Simulation summary

clean W(110) surface, reaction MoCl5 → MoCl4* + Cl* at a full inhibitor layer of (dimethylamino)trimethylsilane (bound by SiMe3(NMe2) → SiC5H14N* + ½ H2; 2.0 per nm²), 1.48 nm² cell / rev-vdW-DF2//r2SCAN+rVV10 (remark: not checked against measurements; the inhibitors move aside, over an unknown barrier) / reaction energy to the adsorbed products, relative to the separated reactants: -5.17 eV
pristine surface of amorphous InGaZnO$_4$, N atom (bonded to 2 C and Zr, and to Ga of the surface) of intact adsorbed Zr(NMe2)4, coverage 0.86 per nm² / r2SCAN ΔSCF on r2SCAN+rVV10 geometries (remark: not checked against measurements; one small patch, and a learned potential made the glass; partly dissociated, with a bond stretched by over 18%) / ΔBE(N 1s) relative to N bound to 2 C and Zr in Zr(NMe2)4(g): 1.16 eV / initial-state contribution to the N 1s core-level shift relative to N bonded to 2 C and Zr in gas-phase Zr(NMe2)4: 2.20 eV / final-state (screening) part of the N 1s shift (relative to N bonded to 2 C and Zr in gaseous Zr(NMe2)4): -1.04 eV
tetragonal (P42/nmc) Hf$_{0.5}$Zr$_{0.5}$O$_2$ doped with 6.25 at.% Si (cation basis), clamped to the polar phase's (111) plane at 0% biaxial strain, in its own lowest orientation, one quasi-random Hf15Zr15Si2O64 cell / PBEsol (remark: not checked against measurements; the tetragonal cell is distorted, and is tetragonal only on average) / smallest of the three pseudocubic lattice parameters: 5.037 Å / second-longest pseudocubic lattice parameter: 5.062 Å / longest pseudocubic lattice parameter: 5.232 Å
bare Cu(111), reaction RuCp2 → C10H9Ru* + H* (by C-H scission; RuCp2 = bis(cyclopentadienyl)ruthenium), 0.88 nm² cell, gas at 10 Pa / transition-state theory on r2SCAN+rVV10 (remark: this method missed its lab check on sticking probabilities) / E$_a$(from adsorbed state, 250 °C) in the Arrhenius rate law: 0.89 eV / log10 of the pre-exponential factor for the reaction from the adsorbed state in s⁻¹ at 250 °C: 12.3 / lg(k/s⁻¹) for the reaction starting from the adsorbed state, 250 °C: 3.7 / log10(k$_{rev}$/s⁻¹) at 250 °C: 3.9 / log10 of the reaction probability at 250 °C: -5.3
gas-phase reaction BH2Br → BH2 + Br / a collision-limit estimate on PBE0-D3(BJ) (remark: not checked against measurements) / upper limit of log10 k∞ (k∞ in s⁻¹) at 200 °C: -32.3 / upper limit of log10 k∞ (k∞ in s⁻¹) at 300 °C: -23.8 / upper limit of log10 k∞ (k∞ in s⁻¹) at 400 °C: -17.8
AlN(0001) with NH$_2$ (θ = 3/4) and NH$_3$ (θ = 1/4) coadsorbed on separate top-layer Al atoms, C atom (bonded to 3 H and Al; one of 2 alike) of intact adsorbed AlMe2(OiPr), coverage 1.00 per nm² / r2SCAN ΔSCF on r2SCAN+rVV10 geometries (remark: not checked against measurements; the slab has an unscreened polarization field) / C 1s CLS (reference: C bonded to 3 H and Al in AlMe2(OiPr) gas): -2.39 eV / initial-state part of the C 1s shift (relative to C bonded to 3 H and Al in gaseous AlMe2(OiPr)): -1.34 eV / final-state (screening) part of the C 1s shift (relative to C bonded to 3 H and Al in gaseous AlMe2(OiPr)): -1.05 eV
tetragonal (P42/nmc) HfO$_2$ doped with 6.25 at.% Si (cation basis), clamped to the polar phase's (111) plane at +2% biaxial strain, in its own lowest orientation, one quasi-random Hf30Si2O64 cell / PBEsol (remark: not checked against measurements; the tetragonal cell is distorted, and is tetragonal only on average) / one third of the trace of the optical dielectric tensor: 5.00
α-quartz silica [P3$_2$21, no. 154], gold at the silicon position, charge 0, spin 1/2, about C1 symmetry, nucleus: Au with 4 O at 1.88 to 1.92 Å, part of the defect, 1.88 Å from the atom with the most spin / HSE06 (remark: transition-metal guests' couplings missed their lab check; the orbital term is left out, and may be large) / isotropic hyperfine parameter a for ¹⁹⁷Au: -74.8 MHz / b(¹⁹⁷Au) (A$_∥$ = A$_{iso}$ + 2b): -14.9 MHz
gas-phase AlFCl fragmenting into AlF and atomic chlorine / CCSD(T)//ωB97X-D3(BJ) (remark: not checked against measurements) / BDE(0 K): 2.85 eV
β-Si$_3$N$_4$(0001) with 6.0 OH/nm² and 6.0 NH/nm², reaction O-H* + Ru(dmbd)(CO)3 → O-Ru(CO)3(dmbd·H)* (Ru(dmbd)(CO)3 = tricarbonyl(2,3-dimethylbutadiene)ruthenium), 1.50 nm² cell, gas at 10 Pa / transition-state theory on ωB97M-V//r2SCAN+rVV10 (remark: r2SCAN+rVV10 missed its lab check on sticking probabilities; the saddle may be that of another motion; the slab has a lower form) / E$_a$(from adsorbed state, 250 °C) in the Arrhenius rate law: 1.23 eV / lg(k/s⁻¹) for the reaction starting from the adsorbed state, 250 °C: 0.7 / log10(k$_{rev}$/s⁻¹) at 250 °C: 3.8 / log10 of the forward turnover frequency in s⁻¹ at 250 °C, neglecting the reverse reaction: -7.7
reaction [SnCl(H$_2$O)$_5$]³⁺ + Cl⁻ ⇌ [SnCl$_2$(H$_2$O)$_4$]²⁺ + H$_2$O in aqueous solution / PBE0-D3(BJ)/SMD//B3LYP-D4 with no outer waters (remark: the same calculation in ωB97M-V/SMD missed its lab check; the method's mean absolute error on like measurements is 8.8 log units) / log₁₀ K$_{bind}$ (25 °C): 19.6
In-Ga-Zn oxide (amorphous, 1:3:6 metal atomic ratio), H that isn't a hydroxyl's at interstitial H (charge 0; with a neutral H atom or a hole on O) / r²SCAN (remark: a learned potential made the glass; such forms are almost never the stable ones; some sites aren't minima in HSE06; most sites ionize in HSE06) / ¹H hyperfine Fermi contact term (11-site average): 747 MHz / minimum isotropic ¹H HFCC across 11 sites: 302 MHz / isotropic part of the ¹H hyperfine tensor (highest value among 11 sites): 1142 MHz / site-to-site variation in the isotropic ¹H hyperfine coupling (1σ, 11 sites): 249 MHz
gaseous TaMeCl⁻, triplet, anion of: chloro(methyl)tantalum / B2GP-PLYP-D3(BJ)//ωB97X-D3(BJ) (remark: the singlet is spin-contaminated, so the true gap is probably about twice this; a ground state's spin is unsure) / relative electronic energy of the singlet (triplet = 0): 0.22 eV
freestanding (210)-oriented film of rocksalt MgO (Fm-3m, 16 cation layers thick), 2×1 cell, with 4 H2O taken up on each face per 39 Å² cell / r2SCAN+rVV10 (remark: not checked against measurements; sensitive to the arrangement of H; the k-mesh can miss a band edge) / electron affinity (EA) based on the bulk conduction band edge, averaged over the top and bottom surfaces: -1.62 eV
breaking of the Si-O bond in a cluster model of SiO$_2$, SiF$_3$-OSiH$_3$, on reaction with NH$_2$O⁻ in the aqueous phase, 3 further explicit waters, etchant at 1 mol/L, associative path / ωB97M-V/SMD//B3LYP-D4 (remark: this method missed its lab check) / ΔE$_{elec}$ of the reactant complex vs. separated reactants: -10.3 kJ/mol / ΔE$_{elec}$ of the first intermediate (adduct) vs. separated reactants: -102.1 kJ/mol / electronic energy of the second transition state relative to the separated reactants (Si-O forms and H transfer): -89.4 kJ/mol / ΔE$_{el}$(separated reactants → adduct IM2): -169.5 kJ/mol / TS3 electronic energy (Si-N bond breaks, vs. free reactants): -134.2 kJ/mol / electronic energy of INT3 (adduct) relative to the separated reactants: -160.6 kJ/mol
clean Ru(0001) surface, Cl atom (in Cl2Si; bonded to Si, and to Ru of the surface) of reacted SiHCl3 (split into Cl2Si (on Ru), H (on Ru) and Cl (on Ru)), coverage 0.99 per nm² / r2SCAN on r2SCAN+rVV10 geometries (remark: other products may be lower) / Bader effective charge of chlorine in the ground state: -0.66 e / Bader charge on Cl in the core-hole state, including the charge of the hole: -0.08 e / Bader electrons gained by the adsorbate upon core-hole creation (overestimates the charge transfer): 0.74
reaction CH* → C* + H* on Si-terminated TiSi(210) (axes b < c < a) / harmonic transition-state theory on r2SCAN+rVV10//rev-vdW-DF2 (remark: the same calculation in rev-vdW-DF2 missed its lab check on barriers; the surface itself rearranges) / log10 of the reverse rate constant in s⁻¹ at 300 °C, per site at unit coverages: 7.5
gaseous Sn(OtBu), name: (tert-butoxo)tin / ωB97M-V//ωB97X-D3(BJ) (remark: not checked against measurements) / vertical ionization potential: 6.46 eV / adiabatic ionization energy: 6.23 eV / vertical electron affinity: 0.71 eV / adiabatic EA: 0.88 eV / VDE of the anion: 0.96 eV
tetragonal (P42/nmc) HfO$_2$:B with B at a cation-site fraction of 6.25% and compensating V_O at an O-site fraction of 1.56%, stress-free, one quasi-random Hf30B2O63 cell / HSE06 on r2SCAN+rVV10 geometries (remark: not checked against measurements; the tetragonal cell is distorted, and is tetragonal only on average) / highest occupied state relative to that of the ferroelectric Pca2_1 phase (anion alignment): -0.13 eV / conduction band minimum relative to that of the polar Pca21 phase (aligned at the anions): 0.15 eV
wurtzite GaN with Ca on 8.33% of the cation sites and Ti on 8.33% of the cation sites, stress-free, one quasi-random Ga40Ca4Ti4N48 cell, single domain / LDA (remark: the same calculation in r2SCAN+rVV10 missed its lab check) / d33: 5.5 pm/V / d31: -2.2 pm/V / d15: -4.0 pm/V / effective thin-film piezoelectric constant d33,f, clamped in plane, along c: 3.87 pm/V
amorphous In-Ga-Zn oxide (In:Ga:Zn = 3:1:2), In atom (bonded to 5 O; to 6 O without the defect; 2.29 Å from the defect) at an O vacancy (charge +2; the missing O was bonded to 4 In; nearest metals In at 2.0 Å, In at 2.3 Å, In at 2.4 Å, In at 2.4 Å and Ga at 3.3 Å) / HSE06 on r2SCAN geometries (remark: such values missed their lab check, which had only other elements; a learned potential made the glass; includes a lasting rearrangement of the glass) / ¹¹⁵In C_Q: 200 MHz
YZn$_5$ [P6/mmm, no. 191], r2SCAN structure / HSE06 / ballistic conductance per unit area across the (0001) plane: 0.497 ×10¹⁵ S/m² / ballistic conductance per unit area across the (10$\bar{1}$0) plane: 0.490 ×10¹⁵ S/m² / ballistic conductance per unit area across the (11$\bar{2}$0) plane: 0.511 ×10¹⁵ S/m² / ballistic conductance per unit area across the (10$\bar{1}$1) plane: 0.554 ×10¹⁵ S/m²
bare Rh(111), Si atom (bonded to 2 N and 2 C) of intact adsorbed SiMe2(NMe2)2, coverage 1.01 per nm² / r2SCAN ΔSCF on r2SCAN+rVV10 geometries (remark: not checked against measurements) / initial-state part of the Si 2p3/2 shift (relative to Si bonded to 2 N and 2 C in gaseous SiMe2(NMe2)2, after adding the adsorbate-free surface's work function): 2.96 eV
the gas-phase reaction SiMe4 → SiMe3 + Me / ωB97M-V//PBE0-D3(BJ) / bond-breaking enthalpy at 298 K: 395.7 kJ/mol / ΔG$_{rxn}$ at 298 K and 1 bar: 344 kJ/mol / ΔG$_{rxn}$ at 500 K and 1 bar: 308 kJ/mol / ΔG$_{rxn}$ at 700 K and 1 bar: 273 kJ/mol
gas-phase dissociative electron attachment e⁻ + Ta(vinyl)Cl4 → Ta(vinyl)Cl3⁻ (rearranged) + Cl / B2GP-PLYP-D3(BJ)//ωB97X-D3(BJ) (remark: not checked against measurements) / thermodynamic threshold energy at 0 K: 1.48 eV
H-terminated Si(001)-(2×1) under −1.5% biaxial strain, reaction Ge (second layer) + Si (top layer) → Ge (top layer) + Si (second layer) (direct exchange between the top two layers; the two bonded atoms swap places directly, with no adatom or vacancy to help), 2.29 nm² cell / rev-vdW-DF2//r2SCAN+rVV10 (remark: not checked against measurements) / reaction energy ΔE: 0.09 eV
first transition state in the aqueous cleavage of the B-O bond of B(OH)2-OSi(OH)3 (a cluster model of borosilicate glass) by water (helped by NH3), 3 further explicit waters, etchant at 1 mol/L, associative path; at this point: B-O forms and H transfer / B3LYP-D4/C-PCM / internuclear distance of the scissile B–O bond to the leaving group: 1.397 Å / imaginary frequency magnitude: 248 cm⁻¹ / r(B–O, forming): 1.988 Å / ∠(forming bond, bond to LG): 97 deg
gaseous BCl2(AsH3), name: (arsine)dichloroboron / ωB97M-V without VV10//ωB97X-D3(BJ) (remark: not checked against measurements) / orientationally averaged static electronic polarizability: 12.7 Å3
amorphous AlF3, reaction AlH2* + F* + H2(g) → AlH3* + HF(g) at a top Al atom (originally bonded to 5 F), 1.39 nm² cell / ωB97M-V//r2SCAN+rVV10 (remark: not checked against measurements; a state may be metastable; one site of one small amorphous model) / ligand uptake energy (negative = exothermic): 2.26 eV
the reaction CH2NH2* → CH2NH* + H* on Al/Rh-terminated RhAl(110) / rev-vdW-DF2 (remark: not checked against measurements) / reaction energy relative to isolated adsorbed species, without coadsorbate interactions: -0.09 eV
gas-phase reaction HfPhCl3 → HfCl3 + Ph / a collision-limit estimate on r2SCAN-D4//PBE0-D3(BJ) (remark: not checked against measurements) / upper limit of log10 k∞ (k∞ in s⁻¹) at 200 °C: -19.2 / upper limit of log10 k∞ (k∞ in s⁻¹) at 300 °C: -12.6 / upper limit of log10 k∞ (k∞ in s⁻¹) at 400 °C: -8.0
second transition state in the aqueous cleavage of the Si-O bond of SiH3-OSiH3 (a cluster model of hydrogen silsesquioxane) by acid hydrolysis with H3O⁺, 3 further explicit waters, etchant at 1 mol/L, associative path; at this point: H transfer / B3LYP-D4/C-PCM / internuclear distance of the scissile Si–O bond to the leaving group: 1.848 Å / imaginary frequency magnitude: 494 cm⁻¹